Computed values

AlMnCu2 Heusler alloy (space group Fm-3m, no. 225) / B3LYP / ΔEf: -0.21 eV/atom
FeOCl (space group Pmmn) / BEEF-vdW / shear modulus of a randomly oriented polycrystal: 20.3 GPa / effective isotropic Young modulus Y: 51.2 GPa / Poisson's ratio (polycrystalline average): 0.261 / second-order elastic constant C11: 117 GPa / second-order elastic constant C12: 51.8 GPa / second-order elastic constant C13: 11.7 GPa
defect chalcopyrite mercury thiogallate (space group I-4, no. 82) / vdW-DF2 / ΔEf: -0.53 eV/atom
CuCaP2O7 (space group P21/c, no. 14) / revPBE+D3 (remark: in its own antiferromagnetic order) / net magnetization: 0.00 μB/atom